Simulation summary

PdTaNbTe$_6$, free-standing 2D crystal | rVV10 | work function φ: 4.6 eV
TaS$_2$ (tantalum disulphide), free-standing 2D crystal, +1% biaxial strain in its plane | PBE | work function φ: 6.0 eV
MoReS$_4$, free-standing 2D crystal, +1.6% biaxial strain in its plane | LDA+SOC | work function φ: 4.7 eV
Mn$_2$P$_2$S$_3$Te$_3$, free-standing 2D crystal, +2% biaxial strain in its plane | PW91 (remark: doubtful) | work function φ: 4.8 eV
NbWS2Se2, sheet | RPBE (remark: doubtful) | work function φ: 5.7 eV
CoCrS$_2$Br$_2$, free-standing 2D crystal, -0.5% biaxial strain in its plane | PBE (remark: doubtful) | work function φ: 5.7 eV
TiSe$_2$ (titanium(IV) selenide), free-standing 2D crystal, on the lattice of TiS2 | PBEsol | work function φ: 5.6 eV
PbTl2GeTe2, sheet, +1.2% uniaxial strain along a shortest lattice vector | PBE (remark: doubtful) | work function φ: 5.2 eV